r2SCAN+rVV10 run on bare (0001) face of cobalt, dichlorobis(cyclopentadienyl)hafnium adsorbed, cell footprint 0.84 nm² (remark: crowded by its periodic images; the adsorbed molecule has a nearly broken bond) finished: shortest Hf–Co distance between the molecule and the surface (Hf in the molecule, Co in the surface) = 2.49 Å, shortest C–Co distance between the molecule and the surface (C in the molecule, Co in the surface) = 2.08 Å, shortest Cl–Co distance between the molecule and the surface (Cl in the molecule, Co in the surface) = 2.38 Å, largest relative Hf–C bond length change (elongation) in the adsorbed molecule = 94 %, total Bader charge of the adsorbed molecule = -0.73 e